With HSE06 (relaxed in HSE06), we obtain for the O-site Cl dopant in amorphous InGaZnO (In/Ga/Zn = 10/1/1) (at an O site with original bond lengths of 1.86 and 1.87 Å (Ga–O) and 1.97 Å (Zn–O)) (remark: a learned potential made the glass; not checked against measurements; one site in one model; includes a lasting rearrangement of the glass) a reaction energy ΔE for V_O (charge 0) + ½Cl2 → filled site (charge +1) with EF at the conduction band minimum (negative if favourable) of -2.92 eV and a reaction energy ΔE for V_O (charge +2) + ½Cl2 → filled site (charge +1) with EF at the conduction band minimum (negative if favourable) of -1.11 eV.
Calculations on the 24 Ga atoms in underdense amorphous InGaZnO4 of density 4.75 g/cm³ (defect-free quenched configuration #1) with LAK on r2SCAN geometries (remark: such values missed their lab check; a learned potential made the glass) yield a mean absolute ⁷¹Ga NQCC (C_Q) over all Ga nuclei of 17.3 MHz and a site-averaged magnitude of the ⁷¹Ga NMR quadrupolar coupling C_Q (22 sites with 4 O in the first coordination shell) of 17.8 MHz.
Calculations on polar Pca2₁ ZrO2 containing Ba on 3.12% of cation sites together with compensating O-site vacancies on 1.56% of O sites (biaxially strained (-1%) (001) film, one Zr31BaO63 special quasi-random supercell, monodomain state, direction 1 the long axis and direction 3 the polar axis, with P measured from fluorite) with DFT-LDA (remark: not checked against measurements) yield an effective piezoelectric coefficient d33,f of a clamped film along the film normal of -4.39 pm/V.
With ωB97M-V//r2SCAN+rVV10, we obtain for the etch step (*O)2SiF2 + HF(g) + HF(g) → (*O)SiF3 + *OH + HF(g) (HF breaking the Si-O back bond, with a second HF as the proton's relay; once the site has reacted with 1 HF) on OH-terminated α-cristobalite SiO2(101) (4.9 single silanols/nm²) (cell area 1.63 nm²) (remark: not checked against measurements) an initial-state coadsorption energy E_coads for both molecules (negative values indicate binding) of -1.23 eV, an E_rxn, isolated reactants to isolated products of -0.33 eV, an E_rxn at the best site found, isolated reactants to isolated products of -0.43 eV, a ΔE_rxn (separated reactants → adsorbed products, before desorption) of -0.81 eV and a desorption energy of the product molecule of 0.47 eV.
Calculations on cubic Nb (Im-3m, No. 229) (fully relaxed (123)[-1-11] shear deformation) with r²SCAN (remark: the structure may change to another form before the highest stress) yield a lowest phonon frequency at 21% shear strain (small-supercell wavevectors, translational modes excluded, negative if imaginary) of 1.15 THz.
Calculations on gaseous SnH2(NHMe2) (name: (dimethylamine)dihydridotin) with r2SCAN-D4//ωB97X-D3(BJ) (remark: not checked against measurements) yield a vertical ionization energy of 7.49 eV, an IP_ad of 7.02 eV, an adiabatic electron affinity (anion is a weakly bound complex of fragments) of 0.55 eV and a vertical detachment energy of the anion (weakly bound fragments) of 1.60 eV.
With ωB97X-D3(BJ), we obtain for gaseous c-C5F10⁺ (doublet, cation of: decafluorocyclopentane) a zero-point energy of 1.640 eV.
With DFT-LDA, we obtain for Al-doped rutile TiO2 with 2 Al replacing Ti and 1 O vacancy per 8 formula units ((101) film, biaxial strain ε = -2%, minimum-energy configuration among those sampled, P1, ideal rutile coordinate system) (remark: not checked against measurements; undoped rutile TiO2 comes out much too soft; includes local shifts around the defects) an avg. Ti polar shift ∥ a of 0.024 Å, a mean Ti polar displacement along the b axis of 0.025 Å, a mean polar off-centring of titanium along the c axis of 0.042 Å and a point-charge polarization with formal ionic charges of 9.7 μC/cm².